{"formula": "intermetallic SrIrPtSn2(101)", "sg": "P4/nmm", "case": "outermost layer 2 Sr, subsurface PtSn and, on the other side, outermost layer PtSn, subsurface IrSn", "xc": "r²SCAN", "mean surface energy [J/m²]": 0.98, "mean tensile surface stress averaged over directions [N/m]": 0.8}
{"formula": "Ni19Ge12 (nickel germanide)", "sg": "C2", "case": "(001)-oriented surface, outermost layer NiGe3, subsurface 3 Ni and, on the other side, outermost layer 3 Ni, subsurface Ni2Ge3, 3 Ni, Ni2Ge3, 3 Ni and Ni2Ge3", "xc": "r²SCAN", "mean surface energy [J/m²]": 1.73, "mean tensile surface stress averaged over directions [N/m]": 0.8}
{"formula": "CuMg6ZnO8 (copper magnesium zinc oxide)", "sg": "P4/mmm", "case": "(001)-oriented surface, outermost layer MgZnO2, subsurface Mg2O2 and, on the other side, outermost layer Mg2O2, subsurface CuMgO2", "xc": "r²SCAN", "mean surface energy [J/m²]": 1.02, "mean tensile surface stress averaged over directions [N/m]": 3.7}
{"formula": "Sc2Co12P7 (scandium cobalt phosphide)", "sg": "P-6", "case": "(10-10)-oriented surface, outermost layer Co, subsurface P, Co and Co and, on the other side, outermost layer Co, subsurface P and Sc", "xc": "r²SCAN", "mean surface energy [J/m²]": 2.01, "mean tensile surface stress averaged over directions [N/m]": 0.4}
{"formula": "Y2Rh3Pt", "sg": "R-3m", "case": "(01-12) surface, ending in Y over RhPt and, on the other side, ending in 2 Rh over Y", "xc": "r²SCAN", "mean surface energy [J/m²]": 1.94, "mean tensile surface stress averaged over directions [N/m]": 2.1}
{"formula": "EuNi2P4 (europium nickel phosphide)", "sg": "Fddd", "case": "(001)-oriented surface, outermost layer a half-occupied layer of Eu, subsurface 2 P", "xc": "r²SCAN", "mean surface energy [J/m²]": 0.92, "mean tensile surface stress averaged over directions [N/m]": -1.4}
{"formula": "BaCaSb4", "sg": "Pm", "case": "(001) surface, ending in half a plane of Ba over Sb", "xc": "r2SCAN+rVV10", "mean surface energy [J/m²]": 0.76, "mean tensile surface stress averaged over directions [N/m]": 0.3}
{"formula": "BaCuN", "sg": "C2/c", "case": "(001) surface, ending in Ba over N and, on the other side, ending in Ba over Ba and N", "xc": "r²SCAN", "mean surface energy [J/m²]": 0.74, "mean tensile surface stress averaged over directions [N/m]": 0.6}
{"formula": "intermetallic YMg5Rh6(010)", "sg": "Cmmm", "case": "outermost layer YMgRh2, subsurface Mg2Rh2 and, on the other side, outermost layer Mg2Rh2, subsurface Mg2Rh2", "xc": "r²SCAN", "mean surface energy [J/m²]": 1.62, "mean tensile surface stress averaged over directions [N/m]": 1.8}
{"formula": "half-Heusler SnRhTa(331)", "case": "outermost layer a half-occupied layer of Ta, subsurface Sn and, on the other side, outermost layer a half-occupied layer of Ta, subsurface Rh", "xc": "r²SCAN", "mean surface energy [J/m²]": 2.32, "mean tensile surface stress averaged over directions [N/m]": 0.7}
{"formula": "intermetallic YRh4ZnIn2(101)", "sg": "P4/mmm", "case": "outermost layer Rh, subsurface YZn and, on the other side, outermost layer Rh, subsurface 2 In", "xc": "r²SCAN", "mean surface energy [J/m²]": 1.83, "mean tensile surface stress averaged over directions [N/m]": 2.0}
{"formula": "Ag2AsPSe4(1-10)", "sg": "P1", "case": "outermost layer Se, subsurface As, Se and Ag and, on the other side, outermost layer Se, subsurface P, Se and Ag", "xc": "r2SCAN+rVV10", "mean surface energy [J/m²]": 0.39, "filled surface states above valence top [eV]": 0.47, "mean tensile surface stress averaged over directions [N/m]": 0.3}
{"formula": "MgGaVO4 (magnesium gallium vanadium oxide)", "sg": "Imma", "case": "(110)-oriented surface, outermost layer a half-occupied layer of Ga, subsurface MgVO4", "xc": "r2SCAN+U", "mean surface energy [J/m²]": 1.49, "filled surface states above valence top [eV]": 0.29, "empty surface states below conduction bottom [eV]": 0.39, "mean tensile surface stress averaged over directions [N/m]": 0.6}
{"formula": "Zr4CuP", "sg": "P4/mcc", "case": "(001) surface, ending in 4 Zr over CuP and, on the other side, ending in CuP over 4 Zr", "xc": "r²SCAN", "mean surface energy [J/m²]": 1.80, "mean tensile surface stress averaged over directions [N/m]": 0.8}
{"formula": "Sc2Rh4InAl", "sg": "P4/mmm", "case": "(001) surface, ending in ScIn over 2 Rh and, on the other side, ending in 2 Rh over ScAl", "xc": "r²SCAN", "mean surface energy [J/m²]": 2.12, "mean tensile surface stress averaged over directions [N/m]": 2.8}
{"formula": "Hf5Ge3 (hafnium germanide)", "sg": "P63/mcm", "case": "(10-11)-oriented surface, outermost layer Ge, subsurface Hf and, on the other side, outermost layer 2 Hf, subsurface Ge", "xc": "r²SCAN", "mean surface energy [J/m²]": 2.06, "mean tensile surface stress averaged over directions [N/m]": 2.0}
{"formula": "intermetallic Ca5Ag2Ga(101)", "sg": "I4/mcm", "case": "outermost layer Ca, subsurface Ca and Ag and, on the other side, outermost layer Ca, subsurface Ag", "xc": "r²SCAN", "mean surface energy [J/m²]": 0.69, "mean tensile surface stress averaged over directions [N/m]": 0.6}
{"formula": "intermetallic Ca2RhCuIn(110)", "sg": "Imm2", "case": "outermost layer In, subsurface Ca and, on the other side, outermost layer Ca, subsurface RhCu", "xc": "r²SCAN", "mean surface energy [J/m²]": 1.05, "mean tensile surface stress averaged over directions [N/m]": 1.1}
{"formula": "Cu2ZnGeTe3S", "sg": "Cm", "case": "(110) surface, ending in half a plane of Te over Zn and, on the other side, ending in half a plane of Te over Cu", "xc": "r2SCAN+rVV10", "mean surface energy [J/m²]": 0.65, "mean tensile surface stress averaged over directions [N/m]": 0.5}
{"formula": "SrAlSi", "sg": "P-6m2", "case": "(10-11) surface, ending in Al over Sr and, on the other side, ending in Si over Sr", "xc": "r²SCAN", "mean surface energy [J/m²]": 0.74, "mean tensile surface stress averaged over directions [N/m]": 0.7}
{"formula": "intermetallic PrTi2Al20(111)", "sg": "Fd-3m", "case": "outermost layer Pr, subsurface 3 Al and, on the other side, outermost layer 3 Al, subsurface 3 Al and 6 Al", "xc": "r²SCAN", "mean surface energy [J/m²]": 1.13, "mean tensile surface stress averaged over directions [N/m]": 2.0}
{"formula": "Cu2MgO4 (copper magnesium oxide)", "sg": "I41/a", "case": "(101)-oriented surface, outermost layer a half-occupied layer of O, subsurface MgO and, on the other side, outermost layer a half-occupied layer of O, subsurface O and Cu3O2", "xc": "r²SCAN", "mean surface energy [J/m²]": 1.71, "mean tensile surface stress averaged over directions [N/m]": 0.3}
{"formula": "TaNb2B6 (tantalum niobium boride)", "sg": "P6/mmm", "case": "(0001)-oriented surface, outermost layer 2 B, subsurface Ta and, on the other side, outermost layer Nb, subsurface 2 B and Nb", "xc": "r²SCAN", "mean surface energy [J/m²]": 2.82, "mean tensile surface stress averaged over directions [N/m]": 1.5}
{"formula": "double perovskite ReNiSr2O6(101)", "case": "outermost layer Ni, subsurface O and, on the other side, outermost layer O, subsurface SrO", "xc": "r²SCAN", "mean surface energy [J/m²]": 0.93, "mean tensile surface stress averaged over directions [N/m]": -1.3}